DFT results

compound & system & theory & remark & quadrupole coupling C_Q of ⁶⁷Zn [MHz] \\
\hline
amorphous Ga-Zn oxide (Ga:Zn = 1:2) & Zn atom (bonded to 4 O; 3.43 Å from the defect) at an O vacancy (charge 0; the missing O was bonded to 1 Ga and 3 Zn; nearest metals Ga at 1.4 Å, Zn at 1.6 Å, Zn at 2.2 Å, Zn at 2.3 Å and Zn at 3.2 Å) & HSE06 on r2SCAN geometries & such values missed their lab check; a learned potential made the glass & 39.5 \\
amorphous oxide of In and Zn in the atomic ratio 1:5 & Zn atom (bonded to 4 O; 2.49 Å from the defect) at an O vacancy (charge +2; the missing O was bonded to 2 In and 2 Zn; nearest metals In at 2.2 Å, Zn at 2.2 Å, In at 2.4 Å, Zn at 2.5 Å and Zn at 3.2 Å) & LAK on r2SCAN geometries & such values missed their lab check; a learned potential made the glass; the structure isn't a minimum in HSE06 & 24.4 \\